| Formula | Space group | Case | Functional | Remark | Result |
|---|---|---|---|---|---|
| loss of one H atom from adsorbed CH₂CHCC to the Al/Ru-terminated RuAl(110) surface, leaving CHCHCC* and H* | - | - | optB88-vdW//rev-vdW-DF2 | not checked against measurements | energy change of the surface reaction, each species adsorbed on its own -0.28 eV |
| Ti-substituted Pca2₁ HfO₂, 12.5% of cation sites | - | in-plane lattice fixed to the polar phase's (001) plane at -2% biaxial strain, most stable orientation of this phase, one Hf₂₈Ti₄O₆₄ special quasirandom structure | DFT (PBEsol) | not checked against measurements | pseudocubic short-axis length 4.878 Å; intermediate pseudo-cubic cell parameter 5.104 Å; longest pseudocubic lattice constant 5.226 Å |
| monoclinic HfO2 | P21/c | interstitial H next to interstitial O, net spin 0 μB at charge +1 and 1 μB at charge 0, in a metastable form at charge 0 | HSE06 hybrid DFT | one charge is never the lowest (negative U) | generalised configuration coordinate offset ΔQ between the +1 and 0 charge states 4.54 amu^½ Å; maximum atomic displacement between charge states +1 and 0 0.46 Å |
| N dangling bond (backed by three Ga) near the interface of HfO₂ on GaN(0001) | - | 1.2 Å into the GaN from interface 2, the N face, (000-1), of GaN against HfO2, total charge 0, reaction: N• + H2 → N-H + H | HSE06 hybrid DFT | one path at one site in one model; the released atom ends up bonded, not free; the products have a lower arrangement; not checked against measurements | final-state energy relative to the isolated neutral dangling bond and gas-phase H₂ -1.29 eV |
| cubic dysprosium sesquioxide | - | Na replacing Dy, Wyckoff 8a site, 6-fold coordinated by O, mean neighbour distance 2.28 Å | HSE06 hybrid DFT | the host's gap may be too narrow; 4f levels left out | ε(2+/0) − Ev 0.97 eV; Ec − ε(2+/0) 4.49 eV |
| MgCl₂ (101̄4) | - | top Mg atom (originally bonded to 5 Cl) carrying 1 dmpe (dmpe = 1,2-bis(dimethylphosphino)ethane), cell area 1.56 nm² | r2SCAN+rVV10 | - | Bader net atomic charge (NAC) of Mg 1.73 e; total Bader charge of the ligands 0.05 e; displacement of the Mg atom toward the vacuum 0.23 Å; shortest Mg–surface bond length 2.42 Å; no. of Mg-surface bonds left 5 |
| In₂O₃ (amorphous) | - | O atom (bonded to 3 In; 3.11 Å from the defect) at an O vacancy (charge +2; the missing O was bonded to 3 In; nearest metals In at 2.1 Å, In at 2.2 Å, In at 2.5 Å, In at 3.4 Å and In at 3.8 Å) | r2SCAN meta-GGA | such values missed their lab check; a learned potential made the glass | ¹⁷O NMR quadrupolar coupling parameter C_Q 5.04 MHz; electric field gradient asymmetry parameter 0.24 |
| α-tin(II) oxide | - | Na replacing Sn paired with a H interstitial, charge 0, atom: O with 1 H at 0.99 Å, 2 Sn at 2.20 to 2.26 Å and 1 Na at 2.26 Å, 1.0 Å from the defect | r2SCAN ΔSCF | such values missed their lab check | O 1s core-level shift (CLS) referenced to the ideal bulk crystal 1.28 eV; initial-state term of ΔEB(O 1s) (defective minus perfect crystal) 0.45 eV; final-state term of the O 1s CLS (referenced to the defect-free bulk) 0.83 eV |
| 1.9 F/nm² adsorbed on the initially bare 4H-SiC (112̄0) surface | - | reaction 1/2 F2(g) → F(surface), cell area 1.07 nm² | rev-vdW-DF2//r2SCAN+rVV10 | r2SCAN+rVV10 missed its lab check on metals | mean energy of reaction for building up this coverage from zero -4.40 eV |
| the reaction MoOF4* → MoF4* + O* on Mo(110) precovered with 10.7 Si per nm² | - | 1.12 nm² cell | harmonic transition-state theory on rev-vdW-DF2 | this method missed its lab check on clean surfaces' barriers; the path may rise further; only an estimate, as no saddle converged; may be too fast, as any rise to the separated fragments isn't counted; further bonds break past the saddle | lg(k_fwd/s⁻¹) at 200 °C 9.2; lg(k_fwd/s⁻¹) at 300 °C 9.7; lg(k_fwd/s⁻¹) at 400 °C 10.0; base-10 logarithm of the reactive sticking coefficient at 300 °C -0.1 |
| oxygen vacancy (V_O) close to the interface between amorphous La₂O₃ and amorphous HfO₂ | - | 2.3 Å from interface 1 on the amorphous La₂O₃ side, bonded to 4 La atoms, EF at the valence-band top of amorphous La₂O₃, relative to molecular O₂ | HISS | one site in one model; includes a wider rearrangement of the stack; not checked against measurements | formation energy (q = +1) 1.90 eV |
| β-Si₃N₄(0001) with 6.0 NH₂/nm² and 6.0 NH/nm² | - | band of the N-H stretch of hydrogen-bonded NH2 bonded to Si (one mode per cell) at the reacting site before the step N-HfCl(NH2)2* + NH3 → N-Hf(NH2)3* + HCl (earlier: HfCl4 binds at N-H and loses Cl as HCl, then NH3 replaces the grafted group's Cl with NH2, releasing HCl (twice)), simulation cell of 1.5 nm² | r2SCAN+rVV10 | such values missed their lab check in r2SCAN+rVV10 | harmonic wavenumber 3281 cm⁻¹; harmonic wavenumber with deuterium substituted for hydrogen 2391 cm⁻¹ |
| the reaction Ir(MeCp)(chd)* → Ir(MeCp)* + chd* on Ir(111) precovered with 1.2 (MeCp) per nm² | - | 1.61 nm² cell, chd: 1,3-cyclohexadiene | harmonic transition-state theory on RPBE//rev-vdW-DF2 | the path may rise further; only an estimate, as no saddle converged; may be too fast, as any rise to the separated fragments isn't counted; the reactant is unbound in this method, so this means little | lg(k_fwd/s⁻¹) at 200 °C -5.8; lg(k_fwd/s⁻¹) at 300 °C -2.7; lg(k_fwd/s⁻¹) at 400 °C -0.5 |
| gas-phase dissociative ionization e⁻ + SbCl2(NEt2) → SbCl(NEt2) + Cl⁺ + 2 e⁻ | - | - | r2SCAN-D4//ωB97X-D3(BJ) | not checked against measurements | minimum energy thermochemically required for the reaction at 0 K 16.52 eV |
| bare Al(111) | - | ordered monolayer of the phosphonic acid C8H19O3P (R-PO(OH)2 → RPO3* + H2, R = octyl), 4.15 molecules per nm², 2 per cell | r2SCAN+rVV10 on rev-vdW-DF2 geometries | not checked against measurements; a thicker slab binds a little more weakly | energy of reaction per attached molecule starting from the unfunctionalised substrate and the gas (negative if downhill) -3.91 eV |
| SiO₂(0001) (α-quartz, 9.7 geminal silanols/nm²) | - | N atom (in C4H12N, which has no bond to the surface; bonded to 2 H and 2 C; donating 2 H bonds to O) of reacted HNEt2 (turned into C4H12N (with H from the slab, with no bond to the surface)), adsorbate coverage of 0.70 per nm² | r2SCAN on r2SCAN+rVV10 geometries | other products may be lower | net Bader charge of the nitrogen atom in the ground state -1.18 e; Q_Bader of N (final state, incl. core-hole charge) -1.22 e; extra electrons in the adsorbate's Bader volumes with the core hole relative to the ground state (overestimate of charge transfer) 0.13 |
| amorphous In-Ga oxide (In:Ga = 3:1) | - | O atom (bonded to 3 In and 1 Ga; 3.03 Å from the defect) at an O vacancy holding two H (charge 0; as two H on metals; the missing O was bonded to 4 In; nearest metals In at 2.2 Å, In at 2.2 Å, In at 2.2 Å, In at 2.4 Å and In at 3.7 Å) | LAK on r2SCAN geometries | such values missed their lab check; a learned potential made the glass | ¹⁷O NMR quadrupolar coupling parameter C_Q -3.21 MHz |
| ZB gallium monoarsenide | - | Si replacing As paired with a Li interstitial, charge 0, C3v symmetry, local vibrational mode: the highest of 4, shared by the defect's Si and Li | r2SCAN meta-GGA | - | Δω_harm (⁷Li → ⁶Li at the defect) 14.6 cm⁻¹; ²⁸Si→³⁰Si isotope shift of the harmonic frequency for the defect's Si atom -8.5 cm⁻¹ |
| borophosphosilicate glass with a 3:2:14 molar ratio of boron to phosphorus to silicon (model composition Si₂₈B₆P₄O₇₅) | - | reaction B-O + CH3OH → B-OCH3 + H-O of one molecule with one B-O bond, at one 1.36 Å bond picked as typical, with the attacked B bonded to 3 O, and the leaving O to 1 B and 1 Si at an angle of 139° to the bond, before the molecule comes | r2SCAN+rVV10 | the glass is a bond-switching model | Bader charge on B at the site of attack 2.43 e; Bader charge of the leaving oxygen -1.63 e |
| the reactant complex of the gas-phase ligand exchange Cu(iPr-amd) + SiH2Cl2 → CuH + SiHCl2N(C(CH3)(NCH(CH3)2))(CH(CH3)2) | - | singlet; iPr-amd: N,N'-diisopropylacetamidinate | ωB97X-D3(BJ) | - | interatomic distance R(Cu-N) for the bond cleaved during the reaction 1.91 Å; Cu-N Mayer bond order (bond broken by the reaction) 0.59; interatomic distance R(Si-H) for the bond cleaved during the reaction 1.48 Å; Si-H Mayer bond order (bond broken by the reaction) 0.93; Cu–H distance (bond formed in the reaction) 2.59 Å; Mayer bond order of the new Cu–H bond made by the reaction 0.03 |
| N vacancy with added S near the interface of SiO₂ on the polar faces of GaN | - | 1.3 Å from the SiO₂/Ga-face GaN(0001) interface (interface 1), on the GaN side | HSE06 hybrid DFT | one site in one model; the defect moves or rebonds away from this site; not checked against measurements | energy released on binding a free S atom, with the defect in charge state +1 both before and after 5.08 eV |
| F-terminated Si₀.₅Ge₀.₅(100)-(2×1) with one F per dimer atom | - | etch step F2(g) → F (on a further Si) + F (on the site's neighbour Ge and a further Ge), with the surface's Ge-Ge parted (the first reaction of F2 near the Si-Ge back bond of (*Ge)2(*GeF)SiF), at a site with one Si that starts bonded to F at 1.59, Ge at 2.38, Ge at 2.39 and Ge at 2.46 Å, 1.22 nm² cell | HSE06-D3(BJ)//r2SCAN+rVV10 | r2SCAN+rVV10 missed its lab check on barriers; another bond may react more easily; one random arrangement of the alloy | barrier height ΔE‡ above the adsorbed pre-reaction complex 0.13 eV; barrier height relative to the separated reactants 0.14 eV; backward barrier 5.20 eV; overall barrier height (largest energy of any state relative to any preceding state) 0.14 eV |
| Ta₂AlC | P6₃/mmc, No. 194 | Au diffusion via vacancies, on the Al sublattice, in a pair with one Al vacancy | optB86b-vdW on r2SCAN geometries | the same calculation in r2SCAN missed its lab check; diffusion in real samples may be far faster | activation energy of diffusion with equilibrium vacancies, referenced to bulk Al 3.63 eV |
| amorphous In-Ga-Zn oxide (In:Ga:Zn = 3:2:1) | - | O atom (neighbours Ga at 1.86 Å (which has 4 O), Zn at 1.99 Å (4 O), In at 2.04 Å (4 O)), defect-free, quenched sample 5, 1 eV broadening, energy scale calibrated to ZnO's measured peak | r2SCAN with half a core hole | such values missed their lab check; a learned potential made the glass | O K-edge absorption threshold (taken at a cross-section of 0.25 Mb) 531.20 eV; intensity-weighted mean energy of the O K-edge absorption (528–548 eV) 538.97 eV; X-ray absorption peak energy Ep (O K edge, 1st of 4 peaks) 534.7 eV; energy of the 2nd of 4 maxima in the oxygen K-edge X-ray absorption spectrum 537.7 eV; O K-edge absorption peak energy (3rd of 4 peaks) 544.0 eV; O K-edge XANES peak energy (peak 4 of 4) 546.6 eV |
| complexation of aqueous [Ru(OH)₄(H₂O)₂] by H₃PO₄ to form [Ru(H₂PO₄)(OH)₃(H₂O)₂] with loss of H₂O | - | ligand, in any protonation state: phosphate | PBE0-D3(BJ)/SMD//B3LYP-D4 with 12 explicit outer waters | not checked against measurements, and ωB97M-V/SMD's mean absolute error on binding constants is 2.5 log units | common logarithm of the reaction equilibrium constant at 25 °C -0.8 |
| NH₂ on unpassivated, bare Nb(110) | - | undissociated, 0.81 molecules/nm² | rev-vdW-DF2 | the same calculation in r2SCAN+rVV10 missed its lab check | adsorption energy (negative if bound) -3.92 eV |
| molybdenite (moly disulfide) | P6₃/mmc, No. 194 | C replacing S paired with P replacing S, 2H polytype, experimental lattice constants, charge state -1 | r2SCAN meta-GGA | such values missed their lab check, which had only other elements | mean initial-state Mo 3d binding energy shift of 3 atoms at 1.9 Å from the defect centre, relative to the pristine crystal -0.86 eV; mean initial-state S 2p binding energy shift of 6 atoms at 3.4 Å from the defect centre, relative to the pristine crystal -0.48 eV; mean initial-state S 2p binding energy shift of 5 atoms at 3.7 Å from the defect centre, relative to the pristine crystal -0.44 eV |
| aluminium nitride | F4̄3m, No. 216 | (100) face, 19.7 Å thick slab, stepped cleavage, 6.18 × 6.18 Å surface cell, N atom 0.15 Å below the topmost atom | r2SCAN meta-GGA | may depend on the slab's thickness | q_Bader -2.34 e; d_min(N-Al) 1.789 Å |
| single In atom adsorbed on Pt(100) | - | - | transition-state theory on RPBE with r2SCAN+rVV10's prefactor | the same calculation in r2SCAN+rVV10 missed its lab check on barriers; the prefactor is assumed, and may be tenfold off | surface exchange rate per path for the adatom at 25 °C 2000 s⁻¹; surface exchange rate per path for the adatom at 100 °C 150000 s⁻¹; surface exchange rate per path for the adatom at 250 °C 2.1e+07 s⁻¹; surface exchange rate per path for the adatom at 400 °C 3.2e+08 s⁻¹ |
| a-In–Ga–Zn–O with cation ratio In:Ga:Zn = 1:3:2 | - | O atom (of those within 4 Å) whose 1s level changes most at an O vacancy holding one H (charge -1; with two electrons trapped on metals) | HSE06 ΔSCF on r2SCAN geometries | not checked against measurements; a learned potential made the glass; without the cell's charged background, about 0.2 eV higher per unit of positive charge; some sites may ionize in a larger cell; some sites aren't minima in HSE06; some sites include a lasting rearrangement of the glass; most sites are probably less stable than at charge +1 | average O 1s chemical shift from the mean oxygen binding energy in the defect-free film (26 sites) -0.43 eV; lowest of 26 site-resolved oxygen 1s binding-energy shifts, with the oxygen mean in the defect-free film taken as zero -1.21 eV; ΔBE(O 1s) relative to the O mean in the defect-free film (max of 26 sites) 0.41 eV; mean core-level binding-energy shift ΔEB of O 1s (7 sites bonded to 2 Ga and 1 Zn, zero at the O average of the defect-free film) -0.25 eV; mean core-level binding-energy shift ΔEB of O 1s (3 sites bonded to 1 Ga and 2 Zn, zero at the O average of the defect-free film) -0.69 eV; mean core-level binding-energy shift ΔEB of O 1s (3 sites bonded to 1 In and 2 Ga, zero at the O average of the defect-free film) -0.30 eV |
| gas-phase reaction between Al(CH₃)₂Cl and atomic Br yielding Al(CH₂)(CH₃)Cl and HBr by abstraction | - | - | transition-state theory with Eckart tunneling on r2SCAN-D4//ωB97X-D3(BJ) | the pair may be trapped as a complex | common logarithm of the high-pressure limiting rate coefficient in cm³ molecule⁻¹ s⁻¹ at 100 °C -13.3; common logarithm of the high-pressure limiting rate coefficient in cm³ molecule⁻¹ s⁻¹ at 200 °C -12.8; common logarithm of the high-pressure limiting rate coefficient in cm³ molecule⁻¹ s⁻¹ at 300 °C -12.4; common logarithm of the high-pressure limiting rate coefficient in cm³ molecule⁻¹ s⁻¹ at 400 °C -12.2 |
| a-In–Ga–Zn–O with cation ratio In:Ga:Zn = 2:1:3 | - | nearest metal to an H on metal at interstitial H (charge -1) | LAK ΔSCF on r2SCAN geometries | not checked against measurements; a learned potential made the glass; some sites include a lasting rearrangement of the glass; most sites probably have a lower form | 1-sigma scatter of the Ga 2p core-electron binding energy shift (ΔCEBE) across 5 sites where the atom concerned is gallium 0.26 eV; 1-sigma scatter of the In 3d core-electron binding energy shift (ΔCEBE) across 6 sites where the atom concerned is indium 0.13 eV |